Crystal; Space group; Functional; Result; experiment
LiIn(IO3)4; P-1; HSE06; "electronic part of the relative permittivity (εel) 3.72; real part of the refractive index 1.93; optical anisotropy Δn 0.188; below-bandgap Fresnel reflectance 0.101; electronic part of the polarisability (αel) 30.2 Å³ per formula unit"; -
CuNiF4; P21/c; r2SCAN+U and HSE06; "electronic part of the relative permittivity (εel) 2.50; lattice contribution to the static dielectric constant 2.87; real part of the refractive index 1.58; optical anisotropy Δn 0.043; below-bandgap Fresnel reflectance 0.051; electronic part of the polarisability (αel) 5.35 Å³ per formula unit"; -
Li2B2O4(OH)4; P21/c, No. 14; HSE06; "electronic part of the relative permittivity (εel) 2.31; real part of the refractive index 1.52; optical anisotropy Δn 0.098; below-bandgap Fresnel reflectance 0.043; electronic part of the polarisability (αel) 9.68 Å³ per formula unit"; -
MoBr3; P63/mcm, No. 193; r2SCAN+U+rVV10 and HSE06; "electronic part of the relative permittivity (εel) 4.26; lattice contribution to the static dielectric constant 0.90; real part of the refractive index 2.06; optical anisotropy Δn 0.474; below-bandgap Fresnel reflectance 0.121; electronic part of the polarisability (αel) 14.9 Å³ per formula unit"; -
Y2Zr2O7; Fd-3m, No. 227; HSE06; "electronic part of the relative permittivity (εel) 4.11; real part of the refractive index 2.03; optical anisotropy Δn 0.000; below-bandgap Fresnel reflectance 0.115; electronic part of the polarisability (αel) 17.5 Å³ per formula unit"; -
Li4TeO5; P-1; r2SCAN; "electronic part of the relative permittivity (εel) 3.20; lattice contribution to the static dielectric constant 13.7; real part of the refractive index 1.79; optical anisotropy Δn 0.080; below-bandgap Fresnel reflectance 0.080; electronic part of the polarisability (αel) 9.20 Å³ per formula unit"; -
CrSO4·5H2O; P-1, No. 2; HSE06; "electronic part of the relative permittivity (εel) 2.34; real part of the refractive index 1.53; optical anisotropy Δn 0.026; below-bandgap Fresnel reflectance 0.044; electronic part of the polarisability (αel) 13.3 Å³ per formula unit"; -
ZnCl2; I-42d; HSE06; "electronic part of the relative permittivity (εel) 2.91; real part of the refractive index 1.71; optical anisotropy Δn 0.029; below-bandgap Fresnel reflectance 0.068; electronic part of the polarisability (αel) 6.69 Å³ per formula unit"; refractive index 1.713 (α, at 589 nm, higher of two principal indices)